tetragonal Sc5Mg2Ag2Zn (P4/mbm, no. 127) was studied in r²SCAN, where its n(Sc 3d) per atom summed over filled states equals 2.0, its mean energy of the filled scandium 3d states measured from the Fermi level equals -1.29 eV, its n(Ag 4d) per atom summed over filled states equals 9.7, its mean energy of the filled silver 4d states measured from the Fermi level equals -5.81 eV, its n(Zn 3d) per atom summed over filled states equals 9.9 and its mean energy of the filled zinc 3d states measured from the Fermi level equals -7.28 eV.

Ta8Nb21 (I4/m) was studied in r²SCAN, where its heat of formation equals 0.00 eV/atom.

tetragonal RbLiHgTe2 (I-4m2, no. 119) was studied in r2SCAN+rVV10, where its nearest-neighbour bond length d(Hg–Te) equals 2.86 angstrom, its nearest-neighbour bond length d(Li–Te) equals 2.86 angstrom and its nearest-neighbour bond length d(Rb–Te) equals 3.83 angstrom.

Within HSE06, tetragonal KLiAgPS4 (I-4, no. 82) is found to have a calculated smallest valence-to-conduction band separation at the same k-point of 2.98 eV and a calculated Eg^SOC of 2.97 eV.